First-principles data

formula	space group	functional	remark	magnetic moment [μB per atom]
Cs$_2$MnCl$_5$	Pnma, No. 62	r2SCAN+U	-	0.00
Ga2HfTe4	P63/mmc	r2SCAN	-	0.00
LaPt$_2$	I4$_1$/amd, No. 141	r2SCAN	-	0.00
LuCo$_4$P$_3$	P4/mmm, No. 123	PBE	-	0.00
Li2TiSiO5	P4/nmm	HSE06	-	0.00
Sr2MnGaO6	Fm-3m	r2SCAN	-	0.39
Ag$_3$SI	R3, No. 146	rev-vdW-DF2	-	0.00
TbAuSn	P6$_3$mc, No. 186	r2SCAN	4f moments left out	0.00
EuSi$_3$	I-4m2, No. 119	r2SCAN	-	0.00
Co$_5$S$_4$Br$_2$	P-4m2, No. 115	r2SCAN+rVV10	-	0.00
Cs$_2$PtAt$_6$	Fm-3m, No. 225	r2SCAN+rVV10	-	0.00
KNi$_2$TeO$_6$	P312, No. 149	PBE	-	0.30
AgBr2	C2/c	HSEsol	-	0.00
Lu7Pd2Te2	Imm2	PBE	-	0.00
Co$_3$Ga	Pm-3m, No. 221	r2SCAN	-	1.25
(C2H6SBr)2(TeBr6)	P21/c	r2SCAN+D4	-	0.00